First-principles data

Mo5Ir3 [Amm2] | r2SCAN | magnetic moment per atom: 0.00 μ_B/atom
Li2Ni3Co3TiO9 [P31m] | r2SCAN | magnetic moment per atom: 0.17 μ_B/atom